Simulation summary

Q: What does r²SCAN+rVV10 give for C2H4 adsorbed on NH2/NH3-terminated GaN(0001), 3 NH2 and 1 NH3 per 4 top Ga atoms (associative (non-dissociative) adsorption at 0.95 nm⁻²) (remark: the slab has an unscreened polarization field)?
A: The surface preparation energy (distortion to the adsorption geometry) is 0.00 eV, the distortion energy of the adsorbate, E_dist,ads is 0.00 eV, the interaction energy between the distorted adsorbate and distorted surface is -0.24 eV, the nonlocal vdW term of the adsorption energy is -0.13 eV, the ΔZPE_ads is 0.02 eV and the highest harmonic ν̃ of the adsorbate is 3218 cm^-1.

Q: What does r²SCAN+rVV10 give for SiHCl3 on the fluorinated anatase TiO2(101) surface, terminal F 5.2 nm⁻², bridging F 5.2 nm⁻² (associative (non-dissociative) adsorption at 0.86 nm⁻²)?
A: The surface preparation energy (distortion to the adsorption geometry) is 0.00 eV, the distortion energy of the adsorbate, E_dist,ads is 0.00 eV, the interaction energy between the distorted adsorbate and distorted surface is -0.35 eV, the nonlocal vdW term of the adsorption energy is -0.27 eV, the ΔZPE_ads is 0.01 eV and the highest harmonic ν̃ of the adsorbate is 2303 cm^-1.

Q: What does r²SCAN+rVV10 give for NH2 adsorbed on bare Ru(10-10) (coverage 1.09 per nm², intact)?
A: The surface preparation energy (distortion to the adsorption geometry) is 0.11 eV, the distortion energy of the adsorbate, E_dist,ads is 0.04 eV, the interaction energy between the distorted adsorbate and distorted surface is -3.78 eV, the nonlocal vdW term of the adsorption energy is -0.17 eV, the ΔZPE_ads is 0.20 eV and the highest harmonic ν̃ of the adsorbate is 3561 cm^-1.

Task: estimate the r²SCAN+rVV10 result for NH2 on As-dimer-terminated GaAs(100)-(2×2) with an H coverage of one per dimer (associative (non-dissociative) adsorption at 0.78 nm⁻²) (remark: a self-trapped state could be lower; the gap nearly closes, so it's sensitive to the cell and method; at best metastable, as a reacted form is lower in r2SCAN+rVV10).
Answer: surface preparation energy (distortion to the adsorption geometry) 1.64 eV, distortion energy of the adsorbate, E_dist,ads 0.01 eV, interaction energy between the distorted adsorbate and distorted surface -2.71 eV, nonlocal vdW term of the adsorption energy -0.12 eV, ΔZPE_ads 0.18 eV and highest harmonic ν̃ of the adsorbate 3494 cm^-1

Q: What does r²SCAN+rVV10 give for acetic acid adsorbed on bare β-Si3N4(10-10) (associative (non-dissociative) adsorption at 0.76 nm⁻²) (remark: at best metastable, as a reacted form is lower in r2SCAN+rVV10; a bond of the surface opens)?
A: The surface preparation energy (distortion to the adsorption geometry) is 1.70 eV, the distortion energy of the adsorbate, E_dist,ads is 3.75 eV, the interaction energy between the distorted adsorbate and distorted surface is -8.28 eV and the nonlocal vdW term of the adsorption energy is -0.21 eV.

Q: What does r²SCAN+rVV10 give for HNMe2 adsorbed on α-quartz SiO2(10-10) with 7.6 vicinal silanols per nm² (associative (non-dissociative) adsorption at 0.76 nm⁻²) (remark: at best metastable, as a reacted form is lower in r2SCAN+rVV10)?
A: The surface preparation energy (distortion to the adsorption geometry) is 0.80 eV, the distortion energy of the adsorbate, E_dist,ads is 0.03 eV, the interaction energy between the distorted adsorbate and distorted surface is -1.70 eV and the nonlocal vdW term of the adsorption energy is -0.20 eV.

Q: What does r²SCAN+rVV10 give for GeH4 adsorbed on fluorinated bixbyite In2O3(111), with 3.4 bridging F per nm² (coverage 0.56 per nm², intact) (remark: at best metastable, as a reacted form is lower in r2SCAN+rVV10)?
A: The surface preparation energy (distortion to the adsorption geometry) is 0.01 eV, the distortion energy of the adsorbate, E_dist,ads is 0.00 eV, the interaction energy between the distorted adsorbate and distorted surface is -0.52 eV, the nonlocal vdW term of the adsorption energy is -0.22 eV, the ΔZPE_ads is 0.03 eV and the highest harmonic ν̃ of the adsorbate is 2199 cm^-1.

Task: estimate the r²SCAN+rVV10 result for atomic N adsorbed on bare Re(0001) (coverage 0.95 per nm²).
Answer: surface preparation energy (distortion to the adsorption geometry) 0.23 eV, interaction energy between the distorted adsorbate and distorted surface -6.72 eV, nonlocal vdW term of the adsorption energy -0.13 eV, ΔZPE_ads 0.09 eV and highest harmonic ν̃ of the adsorbate 609 cm^-1